DFT-r2SCAN predicts that a 2D sheet of WSSe (remark: doubtful) has a directionally averaged hole effective mass (harmonic mean) of 0.413 m_e. DFT-r2SCAN gives AlCuCoW (space group Pmm2, no. 25) an enthalpy of formation of 0.08 eV per atom. rigid-ion Morse (force field) gives corundum (Al2O3) a ΔE relative to C2/m of -32.57 meV per atom. DFT-PBEsol predicts that ZrSi2O6 (space group C222, no. 21) has a calculated band gap E_g of 5.05 eV. DFT-HSE06 gives ordered Ba0.5Ca0.5TiO3 (space group P4/mmm, no. 123) (under an applied pressure of 8 GPa) a calculated band gap E_g of 3.40 eV. SCAN gives Co7GeSi (space group P3m1, no. 156) a DOS within ~0.2 eV of E_F of 0.667 states/eV per atom, a spin polarization near the Fermi level of -46.61 % and a maximum site-projected spin moment of 1.869 μB. DFT-PBE gives Mn2K2O3 (space group P2_1/c, no. 14) (ε_biax = -0.75% in the (100) plane) a first-shell O bond distance (max.) of 2.145 angstrom and a lattice strain perpendicular to the (100) planes of 0.796 %. PET-OMat-S (machine-learned potential) predicts that Zn4W3Nb3 (space group Amm2, no. 38) (ε_biax = -2.4% in the (010) plane) has a total energy per atom referenced to zero strain of 19.89 meV per atom and a mean in-plane normal stress in the tension-positive convention of -8.623 GPa. HSE06@PBE gives MgS (space group F-43m) a calculated band gap E_g of 4.50 eV. DFT-PBEsol gives C49 HfSi2 (space group Cmcm) a compression modulus of 139 GPa. optB88-vdW gives Sn2AgAu (space group P3m1, no. 156) (fixed AuCuSn2 cell) a DOS within ~0.4 eV of E_F of 0.318 states/eV per atom. rev-vdW-DF2 predicts that ZrW3Se4Te4 (space group P3m1, no. 156) has a DOS within ~0.4 eV of E_F of 0.287 states/eV per atom. BLYP predicts that tetragonal TiPbO3 has a calculated E_g^dir of 2.870 eV. DFT-PBE gives InAgSTe (space group P1, no. 1) (P1-type order, 58% pairs of dissimilar atoms) an enthalpy of formation of -0.33 eV per atom. DFT-PBE gives a 2D sheet of BiHfCl (remark: without LO-TO splitting) an ω_max(Γ) of 278 cm⁻¹. DFT-r2SCAN predicts that TiWO4 (space group Cmmm, no. 65) has a DOS within ~0.2 eV of E_F of 0.614 states/eV per atom.